Compound & Symmetry & System & Method & Remark & Result \\
\hline
HfZrO$_{4}$ & Pc, No. 7 & complex of an aluminum atom occupying a hafnium lattice site and a carbon atom occupying an oxygen lattice site (Al$_{\mathrm{Hf}}$–C$_{\mathrm{O}}$), polar orthorhombic phase, Hf and Zr in alternate (001) planes, charge 0, spin 1/2, on the O site with 2 Hf and 1 Zr at a mean 2.11 Å, about C1 symmetry, nucleus: Zr with 7 O at 2.03 to 2.78 Å and 1 C at 2.31 Å, 2.31 Å from the atom with the most spin & PBEsol on HSE06 geometries & - & C$_{Q}$(⁹¹Zr) 23.4 MHz; Voronoi spin population of the atom 0.008 electrons \\
zircon (ZrSiO$_{4}$) & - & phosphorus atom occupying a silicon lattice site (P$_{\mathrm{Si}}$), charge 0, spin 1/2, about Cs symmetry, nucleus: Zr with 8 O at 2.19 to 2.33 Å, with the most spin & PBEsol on HSE06 geometries & not checked against measurements; this charge is never the stable one; not a gapped ground state in this method & C$_{Q}$(⁹¹Zr) -35.8 MHz \\
baddeleyite (ZrO$_{2}$) & - & complex of a nitrogen atom occupying an oxygen lattice site and a nitrogen atom occupying an oxygen lattice site (N$_{\mathrm{O}}$–N$_{\mathrm{O}}$), charge +2, spin 1, on the O site with 3 Zr at a mean 2.09 Å and the O site with 3 Zr at a mean 2.09 Å, about C1 symmetry, nucleus: Zr with 6 O at 2.08 to 2.26 Å and 1 N at 2.29 Å, 3.04 Å from the atom with the most spin & PBEsol on HSE06 geometries & the ground state is unsure & C$_{Q}$(⁹¹Zr) -31.2 MHz; Voronoi spin population of the atom 0.044 electrons \\